Computed values

When the rhombohedral BaSrPtGe(11-20) surface [R3m] (6.6-Å-thick slab) is calculated with HSE12s, the theoretical E_gap is 0.0 eV.

When the rhombohedral La3Pd2Ag(11-20) surface [R-3c] (3.8-Å-thick slab) is calculated with DFT-HSE06, the theoretical E_gap is 0.0 eV.